First-principles data

Compound; Space group; System; Functional; Ionization potential (IP) [eV]
zinc germanium arsenide; -; slab model of the (110) surface, about 8 Å thick; PBEsol; 4.90
lead telluride; -; slab model of the (010) surface, about 8 Å thick; rSCAN; 5.00
LiAgTe; F-43m, #216; (110) facet, 4.6 Å film; PBEsol; 4.38
Mg2ZnO3; P-3m1, #164; (10-10) facet, 10.4 Å film; PBE; 3.76